* AlYB₂N₄ (R3m, rhombohedral): GGA-PBEsol (remark: without LO-TO splitting) ω_max(Γ) 1104 1/cm
* Si₃C₅, 2D sheet: HSE06@PBE (remark: doubtful) valence band maximum below the vacuum level 5.43 eV
* CoMoSiGe (Pmm2, orthorhombic): PET-OMat-S (machine-learned potential) lowest zone-centre optic mode frequency (negative when imaginary) 48.65 1/cm
* L10 FeNi (P4/mmm): PW91 electronic density of states near the Fermi level (within about 0.2 eV) 0.625 states/eV per atom, average Fermi velocity 4.672 10⁵ m/s, spin polarisation near the Fermi level -49.85 %, maximum local spin moment 2.656 μB, total energy with respect to the CsCl structure type -133.0 meV/atom [measured: Fe0.5Ni0.5 (alloy, Fm-3m): ordered moment = 2.6 μB (for Fe, neutron diffraction and magnetometry)]
* ScVSiGe (Pmc21): r²SCAN (remark: doubtful: it includes the strain energy of another functional's geometry) ΔEf -0.47 eV atom⁻¹
* cadmium zinc selenide (CdZn₂Se₃) (P3m1, trigonal): HSE06@PBE (remark: doubtful: differences from other cells or methods may come from unequal k-meshes, smearings or other settings) theoretical min. direct gap 1.544 eV
* Zr₃GeO₈ (Pmmm, orthorhombic): LDA (remark: doubtful: it includes the strain energy of another functional's geometry) ΔEf -3.21 eV atom⁻¹
* Pb3SnRu2O9 (P4/mmm), +1% biaxial strain in the (110) plane: GGA-PBEsol (110) out-of-plane strain -0.911 %
* V4TaC5 (I4/mmm): MACE-MPA-0 (machine-learned potential) lowest zone-centre optic mode frequency (negative when imaginary) 106.2 1/cm
* ordered Ga₀.₅Al₀.₅P₀.₈₇₅Sb₀.₁₂₅ (Pm, monoclinic): GGA-PBEsol ΔEf -0.42 eV atom⁻¹
* intermetallic RhAg₂Cu₂Al₅ (Cm, monoclinic): SevenNet-l3i5 (machine-learned potential) GH 31.80 GPa, Hill-averaged Young's modulus 86.95 GPa
* Zr2Se3S, sheet, -3% biaxial strain in its plane: LDA theoretical band gap 0.00 eV
* ordered Mg₀.₅Zn₀.₅O (P3m1, trigonal): r²SCAN (remark: doubtful: it includes the strain energy of another functional's geometry) energy per atom referenced to the C2/m structure 6.17 meV/atom
* GeBiSbTe₄, 2D sheet: GGA-PBEsol (remark: doubtful) valence band maximum below the vacuum level 5.15 eV
* GaSc3O6 (Cm): GGA-PBE average Sc-site bond length (first coordination sphere) 2.098 Å
* ordered PbGe₀.₅Sn₀.₅ (P-4m2, tetragonal): LDA ΔEf 0.23 eV atom⁻¹
* ordered Zr₀.₇₅Ti₀.₂₅O₂ (I-42m, tetragonal): MACE-MPA-0 (machine-learned potential) cell volume per atom 11.5 Å^3/atom
* CoNiCu2 (Pmm2), +1% uniaxial strain along [100]: GGA-PBE magnetic moment 0.51 μB/atom
* Ti₂LaS₄I (P4/mmm, tetragonal), on the lattice of YTi2S4I: GGA-PBEsol average nearest-neighbor distance 2.445 Å, average of the 8 shortest interatomic distances from the La site 2.905 Å
* Cd₃STe₂ (I-4m2, tetragonal), +1% biaxial strain in the (100) plane: r²SCAN cell volume per atom 32.1 Å^3/atom
* Fe2Co3Cu3 (P-4m2): revTPSS electronic density of states near the Fermi level (within about 0.2 eV) 0.658 states/eV per atom, spin polarisation near the Fermi level -53.56 %, maximum local spin moment 2.772 μB
* WSTe (R3m), at 1 GPa: PBE0 theoretical min. direct gap 2.653 eV
* SbSeS (C2/m): PBE+D3(BJ) theoretical band gap 0.60 eV
* ordered Mg₀.₇₅Zn₀.₂₅O (R-3m, rhombohedral), -0.5% uniaxial strain along [11-20]: MACE-MPA-0 (machine-learned potential) (remark: without LO-TO splitting) ω_max(Γ) 581 1/cm